Relaxed structures from a DFT study of the reaction SiH4* → SiH3* + H* on Si-terminated tetragonal WSi2(112) precovered with 8.0 Cl per nm²

They can include metastable forms and reference structures, such as a clean host or a free molecule. Learned potentials proposed many of the starting structures, and made any amorphous part.

A slab (Cl10Si60W24), relaxed in rev-vdW-DF2 with the first 48 atoms held:
94
Lattice="12.8777 0 0 -3.2607 9.6582 0 0 0 25" pbc="T T F"
Si 3.079 3.092 6
Si 9.518 3.092 6
Si -0.154 6.311 6
Si 6.285 6.311 6
Si 3.051 9.531 6
Si 9.49 9.531 6
Si 5.51 2.3 6.67
Si 11.949 2.3 6.67
Si 2.276 5.519 6.67
Si 8.715 5.519 6.67
Si -0.957 8.739 6.67
Si 5.482 8.739 6.67
W 1.479 1.485 7.322
W 7.918 1.485 7.322
W 4.685 4.705 7.322
W 11.124 4.705 7.322
W 1.451 7.924 7.322
W 7.89 7.924 7.322
Si 3.887 0.671 7.973
Si 10.326 0.671 7.973
Si 0.654 3.89 7.973
Si 7.093 3.89 7.973
Si 3.86 7.109 7.973
Si 10.299 7.109 7.973
Si 3.085 3.098 8.643
Si 9.524 3.098 8.643
Si -0.148 6.317 8.643
Si 6.29 6.317 8.643
Si 3.057 9.537 8.643
Si 9.496 9.537 8.643
W 5.493 2.283 9.294
W 11.932 2.283 9.294
W 2.26 5.503 9.294
W 8.699 5.503 9.294
W -0.973 8.722 9.294
W 5.465 8.722 9.294
Si 1.462 1.468 9.946
Si 7.901 1.468 9.946
Si 4.668 4.688 9.946
Si 11.107 4.688 9.946
Si 1.435 7.907 9.946
Si 7.874 7.907 9.946
Si 3.893 0.676 10.616
Si 10.332 0.676 10.616
Si 0.66 3.896 10.616
Si 7.099 3.896 10.616
Si 3.866 7.115 10.616
Si 10.304 7.115 10.616
W 3.068 3.089 11.235
W 9.506 3.09 11.235
W 3.048 9.526 11.236
W 9.487 9.526 11.237
W -0.15 6.313 11.258
W 6.29 6.313 11.258
Si 2.278 5.511 11.873
Si 8.717 5.51 11.873
Si -0.954 8.763 11.881
Si 5.484 8.764 11.881
Si 5.505 2.287 12.007
Si 11.944 2.287 12.007
Si 1.446 1.476 12.813
Si 7.885 1.477 12.814
Si 4.669 4.676 12.775
Si 11.108 4.675 12.776
Si 1.438 7.901 12.79
Si 7.877 7.902 12.789
W 3.879 7.137 13.126
W 10.317 7.136 13.126
W 3.911 0.681 13.199
W 10.349 0.682 13.199
W 0.697 3.945 13.189
W 7.135 3.946 13.189
Si 3.076 3.09 13.817
Si 9.515 3.091 13.818
Si -0.203 6.286 13.834
Si 6.235 6.287 13.833
Si 3.07 9.495 13.834
Si 9.506 9.494 13.835
Si 2.388 5.559 14.476
Si 8.822 5.564 14.477
Si -0.871 8.728 14.507
Si 5.571 8.725 14.508
Si 4.652 1.438 15.46
Si 11.091 1.44 15.46
Cl -0.179 3.099 15.454
Cl 6.256 3.099 15.454
Cl 2.295 5.687 16.547
Cl 8.721 5.693 16.548
Cl -0.938 8.456 16.573
Cl 5.505 8.454 16.572
Cl 5.651 0.167 16.805
Cl 12.086 0.168 16.807
Cl 3.312 2.366 16.793
Cl 9.754 2.374 16.793
